First-principles data

a-InGaZnO₄ at a low density of 5.24 g/cm³, Zn atom (bonded to 4 O; 3.65 Å from the defect) at interstitial H (charge -1; as a hydroxyl; nearest metals Ga at 2.5 Å, In at 2.6 Å, Zn at 2.8 Å, In at 3.0 Å and In at 3.1 Å) by r²SCAN (remark: such values missed their lab check; a learned potential made the glass; metals trap two of the electrons, and in HSE06 such forms are almost never as stable as charge +1) → ⁶⁷Zn quadrupolar coupling constant C_Q -17.9 MHz, EFG tensor asymmetry 0.30